* silicon ditelluride (space group P2_1/c, monoclinic), element: Si: r2SCAN, initial state alone average silicon 2p3/2 XPS binding energy (initial-state estimate) 100.11 eV, maximum Si 2p3/2 BE difference between sites (initial-state estimate) 0.04 eV